When a C atom (bonded to O and 2 C, and to O of the surface) of intact adsorbed acetone on bare m-HfO2(-111) surface (coverage 0.76 per nm²) is calculated with HSE06 ΔSCF on r2SCAN+rVV10 geometries (remark: its lab check passed, but had no case like this; a bond of the surface opens), the core-level C 1s binding energy (from the vacuum level of the adsorbate-free surface, calibrated to one measured line) is 292.82 eV.